First-principles data

crystal  space group  functional  remark  E$_{f}$ [eV per atom]
ordered GeSe$_{0.5}$S$_{0.5}$  Cm  rVV10  doubtful: it relaxed to a cell whose proportions differ from the given one's by over 8%  -0.32
Ti$_{3}$NiRh$_{2}$  P4/mmm  HSE06  -  -0.70
NiZn$_{2}$Si  I$\bar{4}$m2  vdW-DF-cx  doubtful: it includes the strain energy of another functional's geometry  -0.06
MgAlB$_{4}$  P6/mmm  LDA  doubtful: it includes the strain energy of another functional's geometry  -0.17
Sb$_{2}$AlP$_{2}$As  P$\bar{3}$m1  r2SCAN  -  0.03
CaHfSb  P4/nmm  r2SCAN  -  -0.80
CuAuIn$_{4}$  P4/mmm  PBEsol  -  -0.13
TaW$_{2}$Nb$_{2}$  I4/mmm  PBEsol+SOC  doubtful: it includes the strain energy of another functional's geometry  -0.04